First-principles data

formula  system  method  remark  energy required to remove 2 Cl as free atoms, with the charge staying at 0 [eV]  energy to remove 2 Cl atoms to the free-atom limit, Fermi level at the Si midgap [eV]
regular Si-Si bond decorated with 2 Cl near the Si(001)/nitrided SiO2 interface  in the silicon, 1.2 Å away from interface 1  HISS  one site in one model; the defect moves or rebonds away from this site; not checked against measurements  3.26  3.26